Calculated properties

Q: What does DFT-r2SCAN give for Na5Sr3 (P4/mmm)?
A: The absorption of a small sphere in water (400 to 700 nm) is 125 μm²/μm³ and the absorption of a small sphere in water (700 to 1350 nm) is 4.2 μm²/μm³.

Task: estimate the r2SCAN+U result for HgCd2PuO6 (P1, no. 1).
Answer: electrons per atom (filled shells, Pu 5f) 4.7, band centre from the valence band top (filled shells, Pu 5f) -2.11 eV, electrons per atom (filled shells, O 2p) 4.8 and band centre from the valence band top (filled shells, O 2p) -2.71 eV

Task: estimate the DFT-r2SCAN result for PbMg(CO3)2 (R-3).
Answer: electron density of states mass 4.8 m_e, effective density of conduction states at 300 K 2.7e+20 per cm³, distance to the next conduction band 0.77 eV, hole mass 4.3 m_e, hole density of states mass 16 m_e and effective density of valence states at 300 K 1.6e+21 per cm³

Q: What does r2SCAN+U give for Ra2CrTaO6 (Fm-3m)?
A: The energy above hull is 28 meV/atom, the density is 9.51 g/cm³ and the formation energy with spin-orbit coupling is -3.048 eV/atom.